Simulation summary

We ran PBE on rhombohedral K₃Cu₃P₂ [R-3m] and found that its computed Eg is 1.31 eV. We ran r2SCAN+rVV10 on Tl2PdBr5Cl [I4] and found that its computed Eg is 0.49 eV. We ran PBE+U on tetragonal NiReF₆ [I4/m] and found that its computed Eg is 1.77 eV. When tetragonal KCaOs₄P₄ [P4/mmm] is calculated with r2SCAN+rVV10, the computed Eg is 0.00 eV. When orthorhombic PtF₂ [Pbca] is calculated with r²SCAN, the computed Eg is 0.60 eV. When beta-LiGaO₂ is calculated with HSE06, the computed Eg is 5.09 eV. As measured, it has a band gap of 5.6 eV (orthorhombic). When Sr6Au2N3Cl [P-3m1] is calculated with r²SCAN, the computed Eg is 0.88 eV. We ran PBE on orthorhombic Mn₂Fe₄As₃ [Amm2] and found that its computed Eg is 0.00 eV. When hexagonal SrAlO(BO₃) [P-6] is calculated with HSE06, the computed Eg is 5.84 eV. We ran r²SCAN on tetragonal Ca(BH₄)₂ [P-4m2] and found that its computed Eg is 4.57 eV. When orthorhombic Ba₂OBr₂ [Ibam] is calculated with HSE06, the computed Eg is 4.52 eV. When rhombohedral KAsF₆ is calculated with PBE0, the computed Eg is 8.88 eV.